the gas-phase protolysis Co(Me-amd)2 + HI → Co(Me-amd)I + HMe-amd (HMe-amd: N,N'-dimethylacetamidine, Me-amd: N,N'-dimethylacetamidinate) was studied in ωB97X-D3(BJ), where its Co-N distance (reacting bond in the first reactant) equals 2.03 Å, its Co-N Mayer bond order (reacting bond in the first reactant) equals 1.08, its Hirshfeld charge on the Co in the first reactant equals 0.37 e, its H-I distance (reacting bond in the second reactant) equals 1.61 Å and its H-I Mayer bond order (reacting bond in the second reactant) equals 0.99.
The Co-N pair (Co on Al's site and interstitial N) in Al (space group Fm-3m) (108-site supercell) was studied in r²SCAN, where its Co-N distance (in the most stable configuration found) equals 4.30 Å.
Within ωB97X-D3(BJ), the product complex of the gas-phase ligand exchange Co(Me-amd)2 + AlCl3 → Co(Me-amd)Cl + Al(Me-amd)Cl2 (quartet; Me-amd: N,N'-dimethylacetamidinate) is found to have a Co-N distance (bond that the reaction breaks) of 2.01 Å, a Co-N Mayer bond order (bond that the reaction breaks) of 0.53, a Al-Cl distance (bond that the reaction breaks) of 5.04 Å, a Al-Cl Mayer bond order (bond that the reaction breaks) of 0.00, a Co-Cl distance (bond that the reaction forms) of 2.21 Å and a Co-Cl Mayer bond order (bond that the reaction forms) of 0.90.